DFT results

Rb3GdI6 (C2) / r²SCAN+rVV10 / spontaneous magnetization: 0.16 T
Cl6LiPuRb2 (Fm-3m) / r²SCAN+U / spontaneous magnetization: 0.20 T
V3O7 (I4/mmm) / r²SCAN+U / spontaneous magnetization: 0.10 T / spin polarisation at the Fermi level: 100 %
CeNp3O8 (Cmmm) / r2SCAN / spontaneous magnetization: 0.66 T
Ba3Ir2O9Y (P-3m1) / r2SCAN / spontaneous magnetization: 0.17 T / spin polarisation at the Fermi level: -100 %
La4OSn2 (I4/mmm) / r2SCAN / spontaneous magnetization: 0.085 T / spin polarisation at the Fermi level: 47 %
MgO4Ti2 (P1) / r²SCAN+U / spontaneous magnetization: 0.15 T
Co5Se8 (F-43m) / r2SCAN / spontaneous magnetization: 0.062 T / spin polarisation at the Fermi level: 31 %
LiSr3PtO6 (R-3c) / r2SCAN / spontaneous magnetization: 0.078 T / spin polarisation at the Fermi level: -95 %
O29V12 (P-1) / r²SCAN+U / spontaneous magnetization: 0.047 T
Ti5Ga2Ge (I4/mcm) / r2SCAN / spontaneous magnetization: 0.38 T / spin polarisation at the Fermi level: 3 %
Cl6KNpRb2 (P21/c) / r²SCAN+rVV10 / spontaneous magnetization: 0.14 T